{"compound": "rhombohedral GaIn3O6", "space_group": "R3", "system": "(0001) biaxial strain, ε = -0.75%", "method": "PET-OMat-S (machine-learned potential)", "energy relative to the unstrained cell [meV/atom]": 1.278, "mean in-plane stress, positive in tension [GPa]": -2.286}
{"compound": "orthorhombic MnOTe", "space_group": "Imm2", "system": "(001) biaxial strain, ε = +1%", "method": "MACE-MPA-0 (machine-learned potential)", "remark": "doubtful", "energy relative to the unstrained cell [meV/atom]": 0.003, "mean in-plane stress, positive in tension [GPa]": 0.017}
{"compound": "rock-salt BrNa", "space_group": "Fm-3m", "system": "under biaxial strain of +2.4% in the (001) plane, other dimensions fixed", "method": "PBE+D3(BJ)", "energy relative to the unstrained cell [meV/atom]": 5.008, "mean in-plane stress, positive in tension [GPa]": 1.237}
{"compound": "TaW", "space_group": "Cmmm", "system": "-1.2% biaxial strain in the (001) plane", "method": "EAM (force field)", "energy relative to the unstrained cell [meV/atom]": 6.617, "mean in-plane stress, positive in tension [GPa]": -5.392}
{"compound": "CuPt-ordered AlAs2Ga", "system": "-1.5% [0001] uniaxial strain", "method": "DFT-LDA", "energy relative to the unstrained cell [meV/atom]": 2.103, "uniaxial stress, positive in tension [GPa]": -1.985}
{"compound": "tetragonal AsKMg", "space_group": "P4/nmm", "system": "(100) biaxial strain, ε = -1.5%", "method": "PW91", "energy relative to the unstrained cell [meV/atom]": 2.300, "mean in-plane stress, positive in tension [GPa]": -0.987}
{"compound": "rhombohedral BrKO3", "space_group": "R3m", "system": "+4.5% shear deformation between [0001] and [11-20]", "method": "MACE-MPA-0 (machine-learned potential)", "energy relative to the unstrained cell [meV/atom]": 1.157, "shear stress [GPa]": 0.427}
{"compound": "trigonal GaInN2", "space_group": "P3m1", "system": "-0.5% [11-20] uniaxial strain", "method": "GGA-PBEsol", "energy relative to the unstrained cell [meV/atom]": 0.215, "uniaxial stress, positive in tension [GPa]": -0.982}
{"compound": "rhombohedral NaO3P", "space_group": "R-3c", "system": "(0001) biaxial strain, ε = +1.5%", "method": "r2SCAN meta-GGA", "energy relative to the unstrained cell [meV/atom]": 1.331, "mean in-plane stress, positive in tension [GPa]": 1.311}
{"compound": "trigonal Ga3InSe4", "space_group": "P3m1", "system": "(0001) biaxial strain, ε = -0.5%", "method": "SevenNet-l3i5+D3(BJ) (machine-learned potential)", "energy relative to the unstrained cell [meV/atom]": 0.411, "mean in-plane stress, positive in tension [GPa]": -0.517}
{"compound": "AlH3", "space_group": "R-3c", "system": "-1.6% biaxial strain in the (0001) plane", "method": "MACE-MPA-0 (machine-learned potential)", "energy relative to the unstrained cell [meV/atom]": 1.112, "mean in-plane stress, positive in tension [GPa]": -1.309}
{"compound": "monoclinic CuGaO8W2", "space_group": "P2", "system": "(010) biaxial strain, ε = +0.5%", "method": "PET-OMat-S+D3(BJ) (machine-learned potential)", "energy relative to the unstrained cell [meV/atom]": 0.444, "mean in-plane stress, positive in tension [GPa]": 1.293}
{"compound": "chalcopyrite As2CdSi", "system": "under biaxial strain of +4.5% in the (001) plane, other dimensions fixed", "method": "PBE+D3(BJ)", "energy relative to the unstrained cell [meV/atom]": 40.11, "mean in-plane stress, positive in tension [GPa]": 5.319}
{"compound": "Na9Ga4", "space_group": "Cmcm", "system": "-3% biaxial strain in the (001) plane", "method": "r2SCAN meta-GGA", "remark": "doubtful", "energy relative to the unstrained cell [meV/atom]": 7.565}
{"compound": "Ta2Nb3MoC6", "space_group": "P3m1", "system": "-3% biaxial strain in the (11-20) plane, other dimensions held", "method": "PET-OMat-S (machine-learned potential)", "energy relative to the unstrained cell [meV/atom]": 48.05, "mean in-plane stress, positive in tension [GPa]": -24.63}
{"compound": "spinel GeNi2O4", "system": "(001) biaxial strain, ε = -0.75%", "method": "CHGNet 0.3.0 (machine-learned potential)", "energy relative to the unstrained cell [meV/atom]": 0.569, "mean in-plane stress, positive in tension [GPa]": -1.347}
{"compound": "anti-CdI2-type CTa2", "system": "under biaxial strain of +2% in the (0001) plane, other dimensions fixed", "method": "SevenNet-0 (machine-learned potential)", "energy relative to the unstrained cell [meV/atom]": 17.30, "mean in-plane stress, positive in tension [GPa]": 9.531}
{"compound": "cubic DyFe4Lu", "space_group": "F-43m", "system": "(001) biaxial strain, ε = -1.2%", "method": "MACE-MPA-0 (machine-learned potential)", "energy relative to the unstrained cell [meV/atom]": 2.360, "mean in-plane stress, positive in tension [GPa]": -2.008}
{"compound": "C", "system": "2D sheet, +2.4% equibiaxial in-plane strain", "method": "PET-OMat-S (machine-learned potential)", "energy relative to the unstrained cell [meV/atom]": 36.64, "mean in-plane stress, positive in tension [N/m]": 8.748}
{"compound": "rhombohedral H6Na3O7Ta", "space_group": "R3", "system": "(0001) biaxial strain, ε = +0.8%", "method": "PET-MAD-S 1.6+D3(BJ) (machine-learned potential)", "energy relative to the unstrained cell [meV/atom]": 0.315, "mean in-plane stress, positive in tension [GPa]": 0.651}
{"compound": "CdInAlO4", "space_group": "R3m", "system": "+2% uniaxial strain along [0001], other dimensions held", "method": "PET-OMAD-S (machine-learned potential)", "energy relative to the unstrained cell [meV/atom]": 4.167, "uniaxial stress, positive in tension [GPa]": 5.354}
{"compound": "TaNb5Mo6Al4", "space_group": "C2", "system": "+2.4% biaxial strain in the (001) plane, other dimensions held", "method": "r2SCAN meta-GGA", "energy relative to the unstrained cell [meV/atom]": 25.72, "mean in-plane stress, positive in tension [GPa]": 10.32}
{"compound": "α-NaOH", "space_group": "Cmcm", "system": "-3% uniaxial strain along [010]", "method": "GGA-PBE", "energy relative to the unstrained cell [meV/atom]": 1.025, "uniaxial stress, positive in tension [GPa]": -0.696}
{"compound": "orthorhombic O7Sc3Ta", "space_group": "C222_1", "system": "under biaxial strain of +1.6% in the (010) plane, other dimensions fixed", "method": "MACE-MPA-0+D3(BJ) (machine-learned potential)", "energy relative to the unstrained cell [meV/atom]": 7.084, "mean in-plane stress, positive in tension [GPa]": 5.822}